{"compound": "α-cristobalite SiO2 (101) with silanol number α_OH = 4.9 nm⁻² (single silanols)", "system": "C atom (in C2H5Zn; bonded to 2 H, C and Zn) of the adsorbed product of the step O-SiMe3* + ZnEt2 → O-ZnEt* + SiMe3Et (earlier: SiMe3(NMe2) binds at O-H and loses NMe2 as HNMe2), coverage 0.61 per nm²", "method": "PBEsol ΔSCF on r2SCAN+rVV10 geometries", "remark": "not checked against measurements; the product may have lower forms", "core-level C 1s binding-energy shift (relative to C bonded to 2 H, C and Zn in gaseous ZnEt2) [eV]": 0.24}
{"compound": "O-covered Mo(110) (0.50 ML, threefold sites, 2×1)", "system": "C atom (bonded to 2 H, C and Zn, and to Mo of the surface) of intact adsorbed ZnEt2, coverage 0.89 per nm²", "method": "r2SCAN ΔSCF on r2SCAN+rVV10 geometries", "remark": "not checked against measurements; at best metastable, as a reacted form is lower", "core-level C 1s binding-energy shift (relative to C bonded to 2 H, C and Zn in gaseous ZnEt2, after adding the adsorbate-free surface's work function) [eV]": -1.07, "initial-state part of the C 1s shift (relative to C bonded to 2 H, C and Zn in gaseous ZnEt2, after adding the adsorbate-free surface's work function) [eV]": 1.98, "final-state (screening) part of the C 1s shift (relative to C bonded to 2 H, C and Zn in gaseous ZnEt2, after adding the adsorbate-free surface's work function) [eV]": -3.05}
{"compound": "C", "space_group": "Fd-3m", "system": "Nb on C's site, charge +1, atom: C with 3 C at 1.53 Å and 1 Nb at 2.11 Å, 2.1 Å from the defect", "method": "HSE06 ΔSCF on r2SCAN geometries", "remark": "such values missed their lab check", "change in carbon 1s binding energy from its perfect-crystal value [eV]": -0.89}
{"compound": "clean Cu(111) surface", "system": "C atom (bonded to 3 H and N; one of 6 alike) of intact adsorbed HfCp(NMe2)3, coverage 0.67 per nm²", "method": "r2SCAN ΔSCF on r2SCAN+rVV10 geometries", "remark": "not checked against measurements", "C 1s XPS chemical shift vs. gas-phase Hf(C5H5)[N(CH3)2]3 (C bonded to 3 H and N) after adding the surface's pre-adsorption work function [eV]": -0.44, "initial-state part of the C 1s shift (relative to C bonded to 3 H and N in gaseous HfCp(NMe2)3, after adding the adsorbate-free surface's work function) [eV]": 1.69, "final-state (screening) part of the C 1s shift (relative to C bonded to 3 H and N in gaseous HfCp(NMe2)3, after adding the adsorbate-free surface's work function) [eV]": -2.13}
{"compound": "adsorbate-free Ge(100) with buckled Ge-Ge dimers in a p(2×2) arrangement", "system": "C atom (in CO; bonded to O, and to Ge of the surface) of reacted Mo(CO)6 (split into C5MoO5 (on Ge) and CO (on Ge)), coverage 0.78 per nm²", "method": "HSE06 ΔSCF on r2SCAN+rVV10 geometries", "remark": "not checked against measurements; other products may be lower; less sure, as electrons probably drifted into a level that the hole pulls down", "core-level C 1s binding-energy shift (relative to C bonded to O and Mo in gaseous hexacarbonylmolybdenum) [eV]": -1.75}
{"compound": "β-Si3N4(0001) surface with 6.0 NH2 and 6.0 NH groups per nm²", "system": "C atom (in C3H7Cl2Si; bonded to 2 H, C and Si) of the adsorbed product of the step N-H* + Si(nPr)Cl3 → N-Si(nPr)Cl2* + HCl, coverage 0.67 per nm²", "method": "r2SCAN ΔSCF on r2SCAN+rVV10 geometries", "remark": "not checked against measurements; the product may have lower forms", "core-level C 1s binding-energy shift (relative to C bonded to 2 H, C and Si in gaseous Si(nPr)Cl3) [eV]": -1.92, "initial-state part of the C 1s shift (relative to C bonded to 2 H, C and Si in gaseous Si(nPr)Cl3) [eV]": -1.04, "final-state (screening) part of the C 1s shift (relative to C bonded to 2 H, C and Si in gaseous Si(nPr)Cl3) [eV]": -0.88}
{"compound": "a-Al2O3 (7.2 OH/nm²)", "system": "C atom (in a molecule with no bond to the surface; bonded to H and 2 C; one of 2 alike) of intact adsorbed pyrrole, coverage 0.90 per nm²", "method": "HSE06 ΔSCF on r2SCAN+rVV10 geometries", "remark": "not checked against measurements; one small patch, and a learned potential made the glass; the surface is metastable, as it has a lower form; a bond of the surface opens", "core-level C 1s binding-energy shift (relative to C bonded to H and 2 C in gaseous pyrrole) [eV]": -0.77}
{"compound": "SiO2 on the polar faces of 4H-SiC (model 3)", "system": "C atom (bonded to 3 Si at 1.78 to 1.79 Å; 3.1 Å from the defect's centre; 0.8 Å into the 4H-SiC from the interface at the C face (000-1) of 4H-SiC) at a C dangling bond (backed by three Si) with added F (charge -2; 0.1 Å into the 4H-SiC from the interface at the C face (000-1) of 4H-SiC) in a stack", "method": "r2SCAN ΔSCF on HSE06 geometries", "remark": "atoms' shifts narrowly missed their lab check; one small model of the interface", "C 1s CLS vs. the mean BE inside defect-free 4H-SiC [eV]": -2.53}
{"compound": "TiO2(001) (anatase, hydroxylated, terminal OH at 4.7 nm⁻²)", "system": "C atom (in C6H6N; bonded to N and 2 C) of the adsorbed product of the step OH* + aniline → NHPh* + H2O, coverage 0.78 per nm²", "method": "PBEsol ΔSCF on r2SCAN+rVV10 geometries", "remark": "not checked against measurements; the real surface's full reconstruction is left out; the product may have lower forms", "ΔE_B(C 1s) relative to C bound to N and 2 C in aniline(g) [eV]": -0.67}
{"compound": "AlN(10-10) (clean surface)", "system": "C atom (bonded to 3 H and N; one of 2 alike) of intact adsorbed HNMe2, coverage 1.08 per nm²", "method": "PBEsol ΔSCF on r2SCAN+rVV10 geometries", "remark": "not checked against measurements", "core-level C 1s binding-energy shift (relative to C bonded to 3 H and N in gaseous HNMe2) [eV]": -0.02}
{"compound": "bare Si(100), with buckled dimers (p(2×2))", "system": "C atom (in C2F3O2; bonded to 2 O and C, and to Si of the surface) of reacted CF3COOH (split into C2F3O2 (on Si) and H (on Si)), coverage 0.85 per nm²", "method": "r2SCAN ΔSCF on r2SCAN+rVV10 geometries", "remark": "not checked against measurements; other products may be lower", "ΔBE(C 1s) vs. C bonded to 2 O and C in CF3COOH(g) [eV]": -4.31, "initial-state C 1s binding energy shift with respect to C bound to 2 O and another C in gaseous CF3COOH [eV]": -0.78, "relaxation contribution to the C 1s chemical shift, referenced to carbon bonded to 2 O and one C in the free CF3COOH molecule [eV]": -3.53}
{"compound": "bare cubic TaN(100), distorted", "system": "C atom (bonded to H and 2 C, and to Ta of the surface) of intact adsorbed hexafluoroacetylacetone (enol), coverage 0.65 per nm²", "method": "RPBE ΔSCF on r2SCAN+rVV10 geometries", "remark": "not checked against measurements; the thin slab distorts; the surface is metastable, as it has a lower form; the slab is probably too thin, so it may be 0.4 eV off", "core-level C 1s binding-energy shift (relative to C bonded to H and 2 C in gaseous Hhfac, after adding the adsorbate-free surface's work function) [eV]": -3.53}
{"compound": "Ru(0001)-(2×2) with 0.25 ML of O in hcp sites", "system": "C atom (bonded to 2 H, N and C; C-N 1.48 Å, C-C 1.54 Å) of intact adsorbed trimethyl(pyrrolidino)silane, coverage 0.99 per nm²", "method": "PBEsol ΔSCF on r2SCAN+rVV10 geometries", "remark": "not checked against measurements; the hole is probably overscreened in this small cell", "core-level C 1s binding-energy shift (relative to C bonded to 2 H, N and C in gaseous SiMe3(NC4H8), after adding the adsorbate-free surface's work function) [eV]": -0.29}
{"compound": "NiAl(110) (clean surface)", "system": "C atom (bonded to 3 F and C; one of 2 alike) of intact adsorbed hexafluoroacetylacetone (enol), coverage 1.08 per nm²", "method": "RPBE ΔSCF on r2SCAN+rVV10 geometries", "remark": "not checked against measurements", "core-level C 1s binding-energy shift (relative to C bonded to 3 F and C in gaseous Hhfac, 1.34, 1.34, 1.34 and 1.52 Å from its heavy neighbours, after adding the adsorbate-free surface's work function) [eV]": -2.74}
{"compound": "hydroxylated monoclinic HfO2(-111) surface (2.3 terminal OH/nm², 2.3 bridging OH/nm²)", "system": "C atom (in C6H15HfN2; bonded to 2 H, N and C) of the adsorbed product of the step O-Hf(NEtMe)3* → O-Hf(NEtMe)(NMeCHMe)* + HNEtMe (earlier: Hf(NEtMe)4 binds at O-H and loses NEtMe as HNEtMe), coverage 0.76 per nm²", "method": "r2SCAN ΔSCF on r2SCAN+rVV10 geometries", "remark": "not checked against measurements; the product may have lower forms", "C 1s chemical shift referenced to the carbon atom bonded to 2 H, N and C in the free tetrakis(ethylmethylamido)hafnium molecule [eV]": -0.08, "initial-state part of the C 1s shift (relative to C bonded to 2 H, N and C in gaseous Hf(NEtMe)4) [eV]": 1.01, "final-state (screening) part of the C 1s shift (relative to C bonded to 2 H, N and C in gaseous Hf(NEtMe)4) [eV]": -1.09}
{"compound": "GaAs(110) (clean surface)", "system": "C atom (bonded to O and 2 C; one of 2 alike) of intact adsorbed acetylacetone (enol), coverage 0.74 per nm²", "method": "HSE06 ΔSCF on r2SCAN+rVV10 geometries", "remark": "not checked against measurements; less sure, as electrons probably drifted into a level that the hole pulls down", "C 1s XPS chemical shift with respect to the C atom of gaseous acetylacetone that is bonded to O and 2 C and lies 1.25, 1.43 and 1.50 Å from its non-hydrogen neighbours [eV]": -0.86}